{"compound": "Ga5Ir6Ni", "system": "(001)-oriented film, approximately 13 Å thick, {110} in cubic notation, with cadmium replacing the outermost gallium", "method": "DFT-r2SCAN", "theoretical bandgap energy [eV]": 0.00}
{"compound": "MoV3", "space_group": "Cmcm", "system": "(001) face, 4.3 Å slab", "method": "DFT-HSE06", "theoretical bandgap energy [eV]": 0.00}
{"compound": "CdS2Zn", "space_group": "Pmc21", "system": "(010) face, 13.8 Å slab", "method": "GW (G0W0 from PBEsol)", "theoretical bandgap energy [eV]": 3.03}
{"compound": "NiO6SrTe", "space_group": "P312", "system": "(11-20) face, 10.0 Å slab", "method": "SCAN+rVV10", "remark": "doubtful: the cells may be in different spin or electronic states, so their differences needn't come from the stated change", "theoretical bandgap energy [eV]": 0.57}
{"compound": "AsF6Tl", "space_group": "R-3", "system": "(11-20) face, 11.3 Å slab", "method": "DFT-HSE06", "theoretical bandgap energy [eV]": 6.67}
{"compound": "AuGa4Mg2Sr2Zn3", "space_group": "Cm", "method": "DFT-r2SCAN", "theoretical bandgap energy [eV]": 0.00}
{"compound": "Cu4Pt", "space_group": "I4/mmm", "system": "(110) face, 7.7 Å slab", "method": "DFT-HSE06", "theoretical bandgap energy [eV]": 0.00}
{"compound": "C3Ti2V", "space_group": "I4/mmm", "method": "DFT-HSE06", "theoretical bandgap energy [eV]": 0.00}
{"compound": "AuBe5-type Pt5U", "method": "HISS", "theoretical bandgap energy [eV]": 0.00, "experiment": "band gap 0 eV (AuBe5 type, C15b, a metal, no gap)"}
{"compound": "AlHf4Ni", "space_group": "P4/mcc", "system": "(101) face, 4.1 Å slab", "method": "DFT-HSE06", "theoretical bandgap energy [eV]": 0.00}
{"compound": "MoS2Se6Ti2Zr", "space_group": "C2", "method": "rVV10", "theoretical bandgap energy [eV]": 0.00}
{"compound": "CrTiV2", "space_group": "P4/mmm", "system": "(110) face, 4.1 Å slab", "method": "DFT-r2SCAN", "theoretical bandgap energy [eV]": 0.00}
{"compound": "InAl3SbAs3", "space_group": "Pmm2", "method": "PBEsol0", "theoretical bandgap energy [eV]": 1.98}
{"compound": "BiCsSn", "space_group": "P63mc", "system": "(10-10) face, 7.9 Å slab", "method": "vdW-DF3-opt1", "theoretical bandgap energy [eV]": 0.00}
{"compound": "Ag3CoCu2", "space_group": "C2/m", "method": "PBEsol+DMFT", "theoretical bandgap energy [eV]": 0.00}
{"compound": "CdS3Zn2", "space_group": "Cm", "method": "DFT-PBEsol", "theoretical bandgap energy [eV]": 1.46}